First-principles data

SevenNet-0 (machine-learned potential) predicts that intermetallic PtCoAl2 in Fm-3m, no. 225 has a second-order elastic constant C11 of 130.5 GPa, a second-order elastic constant C12 of 168.7 GPa and a second-order elastic constant C44 of 55.72 GPa.